Calculated properties

According to r2SCAN with HSE06's shift, amorphous Ta68Al25Zr7 oxide (remark: a learned potential made the glass) has a calculated Tauc gap of 4.773 eV and a refractive index at 633 nm of 1.990.
At the r2SCAN with HSE06's shift level, Al-Si-B-O glass (cation ratio Al:Si:B = 62:20:18) (remark: a learned potential made the glass) shows a calculated Tauc gap of 6.144 eV and a refractive index at 633 nm of 1.574.